Relaxed structures from a DFT study of a free-standing (-111) film of 5 cation layers cut from monoclinic (P21/c) Hf0.5Zr0.5O2; Hf and Zr in alternate planes, at -3% biaxial strain, bare

They can include metastable forms, forms that only their symmetry keeps from distorting, and reference structures, such as a clean host or a free molecule. Many lattices were held, and may come from another functional. Learned potentials proposed many of the starting structures, and made any amorphous part.

A film (10 Hf, 40 O and 10 Zr atoms), relaxed in r2SCAN+rVV10:
60
Lattice="6.5244 0 0 3.1416 6.3404 0 0 0 29.5" pbc="T T F"
O 8.104 4.553 7.001
O 5.214 3.868 7.387
O 6.662 0.689 7.488
O 3.673 0.483 7.829
Zr 3.297 4.859 7.87
Hf 5.064 1.991 8.232
O 3.169 2.862 8.377
Hf 6.767 4.828 8.447
Zr 1.863 1.318 8.472
O 6.935 2.737 9.028
O 4.885 5.726 9.212
O 8.575 5.268 9.462
O 4.85 1.979 10.245
O 2.13 1.508 10.604
O 6.543 4.547 10.775
Zr 6.723 2.428 11.155
O 3.766 4.314 11.372
Hf 5.071 5.867 11.433
Zr 8.428 5.241 11.534
O 6.596 0.449 11.585
Hf 3.593 2.38 11.878
O 3.808 0.263 12.237
O 1.699 3.275 12.426
O 5.448 2.744 12.738
O 4.878 5.912 13.502
O 8.675 5.398 13.848
O 3.388 2.102 14.012
Zr 6.746 6.293 14.389
O 7.172 1.883 14.639
Hf 1.932 3.456 14.689
Zr 5.302 2.778 14.813
O 6.599 4.338 14.852
Hf 3.619 6.277 15.106
O 3.824 4.147 15.481
O 5.092 0.834 15.67
O 2.334 0.299 15.983
O 1.765 3.466 16.755
O 5.542 2.959 17.091
O 3.403 5.986 17.251
Zr 3.628 3.852 17.623
O 7.173 5.772 17.903
Hf 5.333 0.992 17.954
Zr 2.159 0.373 18.061
O 3.482 1.909 18.121
Hf 7.028 3.803 18.352
O 7.189 1.702 18.719
O 5.114 4.722 18.909
O 2.361 4.234 19.258
O 5.155 0.936 20.018
O 2.347 0.505 20.286
O 6.805 3.512 20.476
Hf 5.359 4.915 21.005
Zr 6.954 1.404 21.091
O 4.071 3.351 21.11
Zr 2.164 4.243 21.294
Hf 3.895 1.358 21.57
O 3.584 5.727 21.697
O 7.036 5.571 22.02
O 2.032 2.35 22.124
O 5.61 1.634 22.499
